Crystal & Space group & System & Theory & Remark & Maximum local spin moment [μB] \\
\hline
(100) Fr$_{2}$MoOCl$_{5}$ surface & I4mm, tetragonal & 14.5 Å film & HSE06 hybrid DFT & - & 0.486 \\
NaOsOCl4 & C2/m & sheet, 1 layer & HSE06+D3(BJ) & doubtful & 0.991 \\
Sc$_{2}$CoGa & Fm-3m, cubic & - & DFT (PBEsol) & not the ground state; doubtful & 0.300 \\
Na$_{2}$H$_{4}$NiSe$_{2}$O$_{10}$ & P-1, triclinic & - & AK13 & - & 1.722 \\
(11-20) KCrOsO$_{6}$ surface & P312, trigonal & 5.1 Å film & HSE06 hybrid DFT & not the ground state & 0.939 \\
La$_{2}$Y$_{2}$Lu$_{2}$O$_{9}$ & P-3m1, trigonal & hafnium at the yttrium position (Hf$_{\mathrm{Y}}$), 1 in 6 & r2SCAN meta-GGA & - & 0.063 \\
(100) sodium nickelate surface & Pmmn, orthorhombic & 4.2 Å film & r2SCAN meta-GGA & - & 1.551 \\
M-type GdTaO4 & C2/c & - & MS1 & - & 6.820 \\